DFT results

* monoclinic BaBiO3 (space group C2/m), +1% biaxial strain in the (100) plane: PET-OMAD-S (machine-learned potential) energy relative to the unstrained structure 2.277 meV per atom, average in-plane normal stress (+ tensile, − compressive) 2.219 GPa
* InGa7Se7S (space group P3m1), +1% uniaxial strain along [11-20]: SevenNet-0+D3(BJ) (machine-learned potential) energy relative to the unstrained structure 0.541 meV per atom, σ (uniaxial, tension positive) 0.686 GPa
* Sn4SSe2Te (space group Pmm2), +1% biaxial strain in the (001) plane: PET-MAD-S 1.6 (machine-learned potential) energy relative to the unstrained structure 1.362 meV per atom, average in-plane normal stress (+ tensile, − compressive) 0.735 GPa
* TiTaW6 (space group Pmmm), +1.6% biaxial strain in the (001) plane: EAM (force field) energy relative to the unstrained structure 10.98 meV per atom, average in-plane normal stress (+ tensile, − compressive) 6.682 GPa
* TaMo3As4 (space group Cmc21), +4.5% shear strain between [001] and [010]: PET-MAD-S 1.6 (machine-learned potential) energy relative to the unstrained structure 11.66 meV per atom, τ_shear 4.944 GPa
* BaTiO3 (space group Amm2), +1.5% uniaxial strain along [010]: DFT-PBE energy relative to the unstrained structure 1.273 meV per atom, σ (uniaxial, tension positive) 2.311 GPa
* PbAlS2F (space group P4/mmm), +6.75% shear strain between [001] and [100]: DFT-PBEsol energy relative to the unstrained structure 13.16 meV per atom, τ_shear 3.641 GPa
* Mg2PBr (space group P-6m2), +4.5% shear strain between [1-100] and [11-20]: MACE-MPA-0+D3(BJ) (machine-learned potential) energy relative to the unstrained structure -0.145 meV per atom, τ_shear -0.065 GPa